Calculated properties

crystal, case, theory, remark, thermochemical reaction threshold ΔE(0 K) [eV]
electron-impact cracking of SiOCl gas to SiO⁺ + Cl + 2e⁻, -, ωB97M-V//ωB97X-D3(BJ), not checked against measurements, 13.26
gas-phase ion-pair formation e⁻ + BMe(OiPr) → B(OiPr)⁺ + CH3⁻ + e⁻, -, r²SCAN-D4//ωB97X-D3(BJ), not checked against measurements, 10.91
gas-phase dissociative ionization e⁻ + GeMeCl3 → GeCl3⁺ + CH3 + 2 e⁻, -, PBE0-D3(BJ)//ωB97X-D3(BJ), not checked against measurements, 11.78
the gas-phase ion-pair formation e⁻ + IrMe → Ir⁻ + CH3⁺ + e⁻, -, r²SCAN-D4//ωB97X-D3(BJ), not checked against measurements, 11.44
ionizing collision of an electron with a free SiH2ClBr molecule producing SiH2Cl + Br⁺ + 2e, -, B2GP-PLYP-D3(BJ)//ωB97X-D3(BJ), not checked against measurements, 15.60
electron-impact cracking of SnHCl gas to SnCl⁺ + H + 2e⁻, -, B2GP-PLYP-D3(BJ)//ωB97X-D3(BJ), not checked against measurements, 9.55
electron-impact cracking of TaO2(OH) gas to TaO(OH)⁺ + O + 2e⁻, -, CCSD(T)//ωB97X-D3(BJ), not checked against measurements, 14.22
gas-phase dissociative electron attachment e⁻ + CF3CH2CHF2 → CHF2CH2⁻ (as loosely held pieces) + CF3, "parent molecule: 1,1,1,3,3-pentafluoropropane", r²SCAN-D4//ωB97X-D3(BJ), not checked against measurements, 2.22
gas-phase dissociative electron attachment e⁻ + ZnCpEt → ZnEt + Cp⁻, -, r²SCAN-D4//ωB97X-D3(BJ), not checked against measurements, 1.19
the gas-phase dissociative electron attachment e⁻ + InCl2(OtBu) → InCl(OtBu) + Cl⁻, -, r²SCAN-D4//ωB97X-D3(BJ), not checked against measurements, 0.06
the gas-phase dissociative ionization e⁻ + Co(MeCp)(CO)2 → Co(CO)2⁺ + MeCp + 2 e⁻, -, PBE0-D3(BJ)//ωB97X-D3(BJ), not checked against measurements, 10.20
gas-phase reaction e + B(NH2)3 → NH2⁺ + B(NH2)2 + 2e, -, B2GP-PLYP-D3(BJ)//ωB97X-D3(BJ), not checked against measurements, 16.37
gas-phase dissociative ionization e⁻ + SiMe3(NHSiMe3) → SiMe2(NHSiMe3) + CH3⁺ + 2 e⁻, -, ωB97M-V//ωB97X-D3(BJ), not checked against measurements, 13.75
H⁻ + NF⁺ ion-pair channel of gas-phase NHF under electron impact, -, ωB97M-V//ωB97X-D3(BJ), not checked against measurements, 14.61
"dissociative (e,2e) reaction of gas-phase NbO leading to O⁺ and atomic Nb", -, r²SCAN-D4//ωB97X-D3(BJ), not checked against measurements, 21.22
gas-phase dissociative ionization e⁻ + EtCHO → CH2CH2CHO + H⁺ + 2 e⁻, parent molecule: propanal, r²SCAN-D4//ωB97X-D3(BJ), -, 17.68